We ran r2SCAN on Ti replacing W at the (114)[1-10] STGB in C11b WSi$_2$ (ground-state solute position, one solute per 0.82 nm² of boundary) and found that its distance from the Ti solute to the nearest Si atom is 2.53 Å, its distance from the Ti solute to the nearest W atom is 2.98 Å, its Bader charge of the Ti solute is 1.28 e and its Ti solute Voronoi volume is 14.4 Å3.